Computed values

Hf2RhAl3 (space group #166) by r²SCAN → field gradient Vzz (Hf) -2.03 ×10²¹ V/m², field gradient's asymmetry (Hf) 0.00, quadrupole coupling size (Hf) 166 MHz, highest NQR line (Hf) 35.5 MHz, field gradient Vzz (Rh) 4.44 ×10²¹ V/m², field gradient's asymmetry (Rh) 0.00